DFT results

## post-perovskite MgSiO3, beryllium at the magnesium position, substituted fraction x = 1/6
PET-OMat-S (machine-learned potential) results
substitution energy E_sub: 0.78 eV

## monoclinic Y6TaNbO14 [C2/m], neutral yttrium monovacancy (site 3 of 3), pure-element reservoirs, 44-atom supercell
r2SCAN results
ΔEf: 14.00 eV

## trigonal YGaN2 [P3m1]
PET-OMAD-S (machine-learned potential) results
elastic constant C44: 31.95 GPa
Hill-averaged Poisson ratio: 0.375
isotropic aggregate VP: 5.807 km/s
polycrystalline shear wave velocity: 2.598 km/s
Debye temperature ΘD from the average sound velocity: 356.7 K

## PdAu2Sn2 [C2/c], neutral Pd interstitial, 30-atom cell
BEEF-vdW results
near-Fermi-level density of states (DOS, window half-width ≈ 0.4 eV): 0.359 states/eV per atom

## Mn2AlO6, slab cut parallel to the (10-10) plane, slab thickness of about 8 Å, indexed in the ordered cell, Mn atoms nearest the surface replaced with Fe
PBEsol results
average nearest-neighbor distance: 1.782 Å
thickness between the outermost atoms: 6.957 Å
dNN between a substituted site and the rest of the film: 1.704 Å

## tetragonal TiSiO4 (100) surface [P-421m], 8.7 Å thick layer
r2SCAN+D3(BJ)-ATM results
surface formation energy: 1.09 J/m^2

## tetragonal Sc2RuZn4 [P4/nmm], zirconium at the scandium position (10-fold site), substituted fraction x = 1/8
r2SCAN results
near-Fermi-level density of states (DOS, window half-width ≈ 0.4 eV): 0.287 states/eV per atom

## tetragonal Co8Ge [I4/mmm], neutral cobalt monovacancy (next to 10 Co and 2 Ge), periodic cell with 27 atoms
PBEsol results
near-Fermi-level density of states (DOS, window half-width ≈ 0.4 eV): 1.123 states/eV per atom
spin polarization near the Fermi level: -51.06 %
net magnetic moment of the simulation cell (spin only): 33.11 μ_B
largest on-site spin moment: 1.607 μ_B

## BaAl2S4 [P4/nbm], (100) surface, 7.7 Å film
HSE06 results
average nearest-neighbor distance: 2.388 Å
slab thickness between the outermost nuclei: 6.364 Å
separation of the closest pair of atoms: 2.239 Å

## tetragonal Ag2CuPS4 [I-4], arsenic at the phosphorus position, substituted fraction x = 1/4
r2SCAN results
lattice constant a: 5.654 Å
c: 10.08 Å
average of the 4 shortest interatomic distances from the doping site: 2.211 Å
volumetric strain based on volume per atom: 1.379 %

## tetragonal PuRu2Si2 [I4/mmm], germanium at the silicon position, substituted fraction x = 1/10
r2SCAN results
near-Fermi-level density of states (DOS, window half-width ≈ 0.4 eV): 0.818 states/eV per atom
spin polarization near the Fermi level: 37.05 %
net magnetic moment of the simulation cell (spin only): 26.11 μ_B
largest on-site spin moment: 5.019 μ_B

## tetragonal FeNiZn2 (110) surface [P4/mmm], 7.4 Å thick layer
LDA results
near-Fermi-level density of states (DOS, window half-width ≈ 0.2 eV): 0.596 states/eV per atom
spin polarization near the Fermi level: -35.61 %
largest on-site spin moment: 2.640 μ_B